DFT results

* Pb2MgMoO6 (I4/m): LDA (remark: doubtful: it includes the strain energy of another functional's geometry) formation energy from the elements -2.10 eV per atom
* In3PSb2 (P3m1): PBE formation energy from the elements -0.12 eV per atom
* WO3 (Pbca): r2SCAN formation energy from the elements -2.31 eV per atom; vs experiment: WO3 (monoclinic, P21/c): formation enthalpy -842.7 kJ/mol (298 K)
* Ir2NbVO8 (Pmmm): r2SCAN (remark: doubtful: it includes the strain energy of another functional's geometry) formation energy from the elements -1.82 eV per atom
* TaV2MoSe6 (R3): r2SCAN (remark: doubtful: it includes the strain energy of another functional's geometry) formation energy from the elements -0.73 eV per atom
* Cr3Si-type Mo3Pt: PET-OMAD-S (machine-learned potential) formation energy from the elements -0.12 eV per atom
* WB4 (Immm): MACE-MPA-0 (machine-learned potential) formation energy from the elements -0.05 eV per atom
* YAlN2 (Pm): PET-OMat-S (machine-learned potential) formation energy from the elements -1.30 eV per atom
* TiGaSb (Fdd2): PBEsol formation energy from the elements -0.41 eV per atom
* SbO2F (P4_2/mmc): SevenNet-0 (machine-learned potential) formation energy from the elements -1.41 eV per atom
* RbYTiO4 (I4mm): MACE-MPA-0 (machine-learned potential) formation energy from the elements -2.95 eV per atom
* Ba2ZrTiO6 (P4mm): PBEsol formation energy from the elements -3.31 eV per atom
* Li2Mg4PtNi (R-3m): PET-OMat-S (machine-learned potential) formation energy from the elements -0.38 eV per atom
* SiGe (P63/mmc): r2SCAN formation energy from the elements 0.47 eV per atom
* ordered Sn0.5Si0.5O2 (P2_1): r2SCAN formation energy from the elements -2.27 eV per atom
* MgZnTe2 (P-4m2): SCAN formation energy from the elements -0.71 eV per atom